Calculations on Cl(O)–V(O) in monoclinic zirconia with PBE0 (remark: Cl_O–v_O(+5) may not be converged) yield a (+5/+3) thermodynamic transition level above the valence band edge of 0.60 eV.
With r2SCAN, we obtain for Hᵢ–Hᵢ in zincblende boron nitride a metastable (+2/+1) thermodynamic transition level above the valence band edge of 2.33 eV and a metastable (+1/0) thermodynamic transition level above the valence band edge of 0.42 eV.
With r2SCAN, we obtain for the hexagonal Pb₃AlZr₅ (101̄1) surface (P6₃/mcm, hexagonal) (outermost layer half a layer of Zr₂Al, subsurface Pb) a surface energy σ of 1.60 J m⁻².
With r2SCAN, we obtain for the half-Heusler BiNiY (100) surface (F4̄3m, cubic) (outermost layer half a layer of Ni, subsurface YBi) an outward relaxation of surface Ni atoms relative to the slab center of -0.49 Å.
Calculations on N(O)–Sc(Hf) in monoclinic hafnium oxide with HSE06 yield a (+2/+1) thermodynamic transition level above the valence band edge of 1.63 eV, a (+2/+1) thermodynamic transition level below the conduction band edge of 4.06 eV, a (+1/-2) thermodynamic transition level above the valence band edge of 2.13 eV and a (+1/-2) thermodynamic transition level below the conduction band edge of 3.56 eV.
With r²SCAN+rVV10 with HSE06 band edges, we obtain for Ge(As) in orthorhombic Ca₄As₃ (Pbam, orthorhombic) (Wyckoff 4f, x = 0, y = 0.5, z = 0.12) (remark: further charges may be stable) a (0/-1) thermodynamic transition level above the valence band edge of 0.14 eV and a (0/-1) thermodynamic transition level below the conduction band edge of 0.98 eV.
With r2SCAN, we obtain for the alpha-calcium zinc phosphate (010) surface (outermost layer O, subsurface Zn, from the bulk band edges) an IP of 7.49 eV.
With r2SCAN, we obtain for Ge interstitial migration in cubic zinc telluride (ZnTe) (F4̄3m, cubic) (zinc-blende, q = 0) (remark: The lowest form's or the saddle's largest moves, in the smaller cell and then in HSE06, add up to over 0.8 Å, so HSE06's value is less sure) an energy barrier for three-dimensional migration of 0.45 eV.